DFT results

When Cs2Mg2SbBi (space group P4mm) is calculated with PBE, the average electron effective mass is 0.27 m0.

We ran GLLB-SC on GaAl$_{2}$N$_{3}$ (space group Cm, No. 8) (-1.2% uniaxial deformation along [100]) and found that its average electron effective mass is 0.28 m0.

When ZrTi2GeO8 (space group P2) (+3% uniaxial strain along [010], other dimensions held) is calculated with LDA, the average electron effective mass is 0.93 m0.

We ran PBEsol on SrZrO$_{2}$Te (space group P4/mmm, No. 123) and found that its average electron effective mass is 0.27 m0.

When BaCaTi$_{2}$O$_{6}$ (space group Fm$\bar{3}$m, No. 225) (biaxial ε$_{∥}$ = -0.75%, (111) plane) is calculated with vdW-DF-cx (remark: doubtful: the result may have an error that comes from the set-up or the analysis), the average electron effective mass is 0.57 m0.

When La$_{2}$ScNbO$_{7}$ (space group Ama2, No. 40) is calculated with PBE (remark: doubtful), the average electron effective mass is 1.59 m0.

When AlB$_{3}$N$_{4}$ (space group Imm2, No. 44) (at 0.5 GPa) is calculated with LDA (remark: doubtful), the average electron effective mass is 0.65 m0.

When InGa$_{2}$Sb$_{2}$As (space group Imm2, No. 44) is calculated with r²SCAN (remark: doubtful: the gap is so narrow that the bands may be inverted), the average electron effective mass is 0.02 m0.

We ran rev-vdW-DF2 on 1T-SnSe$_{2}$ (space group P$\bar{3}$m1, No. 164) (strained +5.4% in shear between [1$\bar{1}$00] and [0001]) (remark: doubtful: the gap is so narrow that the bands may be inverted) and found that its average electron effective mass is 0.26 m0. When unstrained SnSe2 (trigonal, P-3m1) is measured, the electron mass is 0.4 m_e.

We ran PBEsol on BaSnGe3O9 (space group P-6c2) (at 8 GPa) and found that its average electron effective mass is 0.39 m0.

We ran rev-vdW-DF2 on hexagonal BN (+1% biaxial strain in (0001), no Poisson relaxation) and found that its average electron effective mass is 0.52 m0.

We ran r²SCAN on Ge$_{3}$SnI$_{8}$ (space group P3m1, No. 156) and found that its average electron effective mass is 0.33 m0.

We ran PBE+D3(BJ) on Al8Se5S3 (space group P3m1) and found that its average electron effective mass is 0.67 m0.

We ran PBEsol on PbSrTi$_{2}$O$_{6}$ (space group Amm2, No. 38) and found that its average electron effective mass is 0.71 m0.

We ran AM05 on SnGe$_{3}$SeTe$_{3}$ (space group Cm, No. 8) (remark: doubtful) and found that its average electron effective mass is 0.21 m0.

When Cs$_{2}$NaLaCl$_{6}$ (space group P4/mmm, No. 123) (at 8 GPa) is calculated with r²SCAN, the average electron effective mass is 1.10 m0.